First-principles data

## amorphous InGaZnO4 slab bearing 6.9 OH per square nanometer of surface, band of the antisymmetric Si-O stretch of O bonded to Ga and Si (mixed with the Ga-O stretch of O bonded to Ga and Si; one mode per cell) at the reacting site after the step O-H* + O-SiH3* → (O)2SiH2* + H2 (earlier: SiH3(NiPr2) binds at O-H and loses NiPr2 as HNiPr2), computational cell 1.2 nm² in area
rev-vdW-DF2 results
remark: not checked against measurements; one small patch, and a learned potential made the glass; the product may have lower forms
infrared intensity (per cell, field normal to the surface): 0.0 km/mol

## SiO2(101) (α-cristobalite, 4.9 single silanols/nm²), band of the antisymmetric C-H stretch of CH3 bonded to Si (4 modes per cell) at the reacting site after the step O-H* + SiMe3(OEt) → O-SiMe2(OEt)* + CH4, computational cell 1.6 nm² in area
rev-vdW-DF2 results
remark: not checked against measurements; the product may have lower forms
infrared intensity (per cell, field normal to the surface): 5.9 km/mol

## clean Si(001)-(2×1) surface, band of the antisymmetric stretch of H bonded to Ge and Si (one mode per cell) at the reacting site after the step Ge2H6(g) → Ge2H5* + H* (at the two atoms of one dimer (bare Ge and bare Ge)), computational cell 2.4 nm² in area
DFT-PBEsol results
remark: not checked against measurements; the product may have lower forms; rough, from few k-points
infrared intensity (per cell, summed over both in-plane directions): 1200 km/mol

## NH2/NH-terminated β-Si3N4(0001) (6.0 NH2 nm⁻², 6.0 NH nm⁻²), band of the wag of NH2 bonded to Si (mixed with the Si-N stretch of NH2 bonded to Hf and Si; one mode per cell) at the reacting site after the step N-H* + N-Hf(NH2)3* → (N)2Hf(NH2)2* + NH3 (earlier: HfCl4 binds at N-H and loses Cl as HCl, then NH3 replaces the grafted group's Cl with NH2, releasing HCl (three times)), computational cell 1.5 nm² in area
rev-vdW-DF2 results
remark: not checked against measurements; the product may have lower forms
infrared intensity (per cell, field normal to the surface): 6.9 km/mol

## clean (111) surface of rhodium, band of the bend of CH bonded to two C and Ru (the 6th highest in wavenumber of 6 such; 3 modes per cell) at the reacting site after the step RuCp2 → Ru(C5H5)* + C5H5*, computational cell 1.0 nm² in area
r²SCAN+rVV10 results
remark: not checked against measurements; the product may have lower forms
infrared intensity (per cell, field normal to the surface): 16 km/mol

## clean (0001) surface of ruthenium, band of the C-H stretch of CH2 bonded to C and three Ru (the lower in wavenumber of 2 such; one mode per cell) at the reacting site after the step ZnEt* → Zn* + Et* (earlier: ZnEt2 dissociates at its bond to Et), computational cell 1.0 nm² in area
DFT-PBEsol results
remark: not checked against measurements; the product may have lower forms
infrared intensity (per cell, field normal to the surface): 1.1 km/mol

## bare Mo(110), band of the scissor of CH2 bonded to two Mo and N (one mode per cell) at the reacting site after the step NMe2* → MeN=CH2* + H* (earlier: NMe2 is adsorbed alone), 1.1 nm² cell
r²SCAN+rVV10 results
remark: not checked against measurements; the product may have lower forms
infrared intensity (per cell, field normal to the surface): 2.4 km/mol

## surface-hydroxylated α-Al2O3(0001) with bridge-bonded OH at an areal density of 15.3 nm⁻², band of the bend of OH bonded to two Al (mixed with the Mo-F stretch of F bonded to Mo; the 4th highest in wavenumber of 4 such; one mode per cell) at the reacting site after the step O-H* + MoF6 → O-MoF5* + HF, computational cell 1.4 nm² in area
DFT-PBEsol results
remark: not checked against measurements; the product may have lower forms; less sure, as it couples to atoms that were held; rough, from few k-points
infrared intensity (per cell, summed over both in-plane directions): 260 km/mol

## clean (0001) surface of cobalt, band of the antisymmetric Co-O stretch of O bonded to three Co and Mo (one mode per cell) at the reacting site after the step MoOCl4 → MoOCl3* + Cl*, computational cell 0.8 nm² in area
DFT-PBEsol results
remark: not checked against measurements; the product may have lower forms
infrared intensity (per cell, field normal to the surface): 0.0 km/mol

## hydroxylated m-HfO2(-111) (2.3 terminal OH and 2.3 μ-OH per nm²), band of the bend of OH bonded to two Hf (mixed with the bend of CH bonded to two C and Ru; the 2nd highest in wavenumber of 4 such; one mode per cell) at the reacting site after the step O-H* + RuCp2 → O-Ru(C5H5)* + CpH, computational cell 1.3 nm² in area
DFT-PBEsol results
remark: not checked against measurements; the product may have lower forms; rough, from few k-points
infrared intensity (per cell, summed over both in-plane directions): 77 km/mol